F4NiPd in P-1 was studied in r2SCAN+U, where its heat of formation equals -1.78 eV per atom.